Computed values

| compound | symmetry | functional | calculated band gap [eV] |
|---|---|---|---|
| GaAsO4 | No. 20 | HSE06 hybrid DFT | 5.5 |
| Zn(OH)2 | P212121 | HSE06 hybrid DFT | 4.9 |